DFT results

crystal & symmetry & functional & ħω_p [eV] & root-mean-square Fermi velocity [×10⁵ m/s] & product of electrical resistivity ρ and carrier mean free path λ [×10⁻¹⁶ Ω m²] & minimum unscreened plasma frequency [eV] & plasma frequency along the direction where it is highest [eV] & resistivity–mean free path product along the best axis [×10⁻¹⁶ Ω m²] \\
\hline
InZrS2 & No. 156 & r²SCAN+rVV10 & 4.22 & 5.86 & 17.1 & 1.83 & 5.00 & 12.3 \\
SrPd2Ga5 & No. 71 & r2SCAN meta-GGA & 5.11 & 8.52 & 17.0 & 4.35 & 5.68 & 14.3 \\